Calculated properties

compound, case, theory, remark, result
bare (0001) surface of α-Al2O3, "Si atom (bonded to 2 F, and to O of the surface) of intact adsorbed SiF2, surface concentration Γ = 0.73 nm⁻²", PBEsol ΔSCF on r²SCAN+rVV10 geometries, "not checked against measurements; partly dissociated, with a bond stretched by over 18%; at best metastable, as a reacted form is lower", XPS chemical shift of Si 2p3/2 vs. Si bonded to 2 F in SiF2(g) -2.82 eV
hydroxylated (-111) surface of monoclinic HfO2 with 2.3 terminal and 2.3 bridging OH groups per nm², "Si atom (bonded to 2 C and Cl, and to O of the surface) of intact adsorbed SiMe2Cl2, surface concentration Γ = 0.76 nm⁻²", HSE06 ΔSCF on r²SCAN+rVV10 geometries, "not checked against measurements; partly dissociated, with a bond stretched by over 18%; at best metastable, as a reacted form is lower", core-level Si 2p3/2 binding-energy shift (relative to Si bonded to 2 C and 2 Cl in gaseous SiMe2Cl2) -0.83 eV
bare Cu2O (111) substrate, "Si atom (in C8H21N2Si; bonded to H and 2 N, and to O of the surface) of reacted SiH2(NHtBu)2 (split into C8H21N2Si (on Cu and O) and OH (with O from the slab, with no bond to the surface)), surface concentration Γ = 0.81 nm⁻²", r²SCAN ΔSCF on r²SCAN+rVV10 geometries, "not checked against measurements; another termination may be more stable; the surface is metastable, as it has a lower form; includes a rearrangement of the slab; other products may be lower", core-level Si 2p3/2 binding-energy shift (relative to Si bonded to 2 H and 2 N in gaseous SiH2(NHtBu)2) 0.71 eV; initial-state part of the Si 2p3/2 shift (relative to Si bonded to 2 H and 2 N in gaseous SiH2(NHtBu)2) 2.01 eV; final-state (screening) part of the Si 2p3/2 shift (relative to Si bonded to 2 H and 2 N in gaseous SiH2(NHtBu)2) -1.30 eV
Cl:Si0.5Ge0.5(100)-(2×1) with both atoms of every dimer singly Cl-terminated, "Si atom (in SiH3; bonded to 3 H, and to Ge of the surface) of reacted Si2H6 (split into ClH3Si (with Cl from the slab, with no bond to the surface) and SiH3 (on Ge)), surface concentration Γ = 0.82 nm⁻²", HSE06 ΔSCF on r²SCAN+rVV10 geometries, not checked against measurements; one random arrangement of the alloy; other products may be lower, Si 2p3/2 core-level shift with respect to Si bound to 3 H and another Si in gaseous Si2H6 -1.02 eV
adsorbate-free Cu (111) facet, "Si atom (bonded to N and 3 C) of intact adsorbed SiMe3(NH2), surface concentration Γ = 1.14 nm⁻²", PBEsol ΔSCF on r²SCAN+rVV10 geometries, not checked against measurements; the hole is probably overscreened in this small cell, "core-level Si 2p3/2 binding-energy shift (relative to Si bonded to N and 3 C in gaseous SiMe3(NH2), after adding the adsorbate-free surface's work function) -0.06 eV"
α-quartz SiO2(0001) with 9.7 geminal silanols per nm², "Si atom (bonded to 2 H, and to O of the surface) of intact adsorbed SiH2, coverage 0.70 per nm²", HSE06 ΔSCF on r²SCAN+rVV10 geometries, not checked against measurements, XPS chemical shift of Si 2p3/2 vs. Si bonded to 2 H in SiH2(g) -2.56 eV
hydroxylated cubic bixbyite In2O3(111) (3.4 bridging OH/nm²), "Si atom (in C4H13N2Si; bonded to H and 2 N, and to O of the surface) of the adsorbed product of the step O-H* + SiH(NMe2)3 → O-SiH(NMe2)2* + HNMe2, surface concentration Γ = 0.56 nm⁻²", r²SCAN ΔSCF on r²SCAN+rVV10 geometries, not checked against measurements; the product may have lower forms, Si 2p3/2 core-level shift relative to Si bonded to H and 3 N in gas-phase SiH(NMe2)3 -0.46 eV; initial-state part of the Si 2p3/2 shift (relative to Si bonded to H and 3 N in gaseous SiH(NMe2)3) 0.53 eV; final-state (screening) part of the Si 2p3/2 shift (relative to Si bonded to H and 3 N in gaseous SiH(NMe2)3) -0.99 eV
"clean, distorted cubic TaN(100) surface", "Si atom (bonded to H and 3 Cl, and to Ta of the surface) of intact adsorbed SiHCl3, surface concentration Γ = 0.65 nm⁻²", r²SCAN ΔSCF on r²SCAN+rVV10 geometries, "not checked against measurements; the thin slab distorts; the surface is metastable, as it has a lower form; partly dissociated, with a bond stretched by over 18%; the slab is probably too thin, so it may be 0.4 eV off; at best metastable, as a reacted form is lower", "EB(Si 2p3/2) + φ(adsorbate-free surface) − EB(Si 2p3/2 of gaseous SiHCl3, site bonded to H and 3 Cl) -5.00 eV; initial-state part of the Si 2p3/2 shift (relative to Si bonded to H and 3 Cl in gaseous SiHCl3, after adding the adsorbate-free surface's work function) -1.76 eV; final-state (screening) part of the Si 2p3/2 shift (relative to Si bonded to H and 3 Cl in gaseous SiHCl3, after adding the adsorbate-free surface's work function) -3.24 eV"
adsorbate-free Rh (111) facet, "Si atom (bonded to O and 3 C) of intact adsorbed SiMe3(OH), surface concentration Γ = 1.01 nm⁻²", PBEsol ΔSCF on r²SCAN+rVV10 geometries, not checked against measurements; the hole is probably overscreened in this small cell, "core-level Si 2p3/2 binding-energy shift (relative to Si bonded to O and 3 C in gaseous SiMe3(OH), after adding the adsorbate-free surface's work function) -0.25 eV"
hydroxylated m-ZrO2(-111) slab with 4.5 bridge-bonded OH per nm² of surface, "Si atom (bonded to 2 H and 2 N, and to O of the surface) of intact adsorbed SiH2(NHtBu)2, surface concentration Γ = 0.75 nm⁻²", PBEsol ΔSCF on r²SCAN+rVV10 geometries, not checked against measurements; a bond of the surface opens, core-level Si 2p3/2 binding-energy shift (relative to Si bonded to 2 H and 2 N in gaseous SiH2(NHtBu)2) -0.44 eV
bare TiN (100) substrate, "Si atom (in C3H9Si; bonded to 3 C, and to N of the surface) of the adsorbed product of the step SiMe3(NHSiMe3) → SiMe3* + NHSiMe3*, surface concentration Γ = 0.86 nm⁻²", PBEsol ΔSCF on r²SCAN+rVV10 geometries, not checked against measurements; the program warned about the relaxation's electronic state; the product may have lower forms; the hole is probably overscreened in this small cell, "core-level Si 2p3/2 binding-energy shift (relative to Si bonded to N and 3 C in gaseous SiMe3(NHSiMe3), after adding the adsorbate-free surface's work function) -1.45 eV"
Cl-covered Si(100)-p(2×1) with all dimers doubly occupied (one Cl per dimer Si), "Si atom (in SiH2; bonded to 2 H, and to Cl and Si of the surface) of reacted SiH2 (turned into ClH2Si (with Cl from the slab, on Si)), surface concentration Γ = 0.85 nm⁻²", r²SCAN ΔSCF on r²SCAN+rVV10 geometries, not checked against measurements; other products may be lower, "XPS chemical shift of Si 2p3/2 vs. Si bonded to 2 H in SiH2(g) -2.12 eV; Si 2p3/2 XPS shift due to initial-state effects, relative to Si with 2 bonded H neighbors in SiH2 vapor 0.86 eV; screening contribution to the Si 2p3/2 binding energy shift with respect to Si bound to 2 H atoms in gaseous SiH2 -2.98 eV"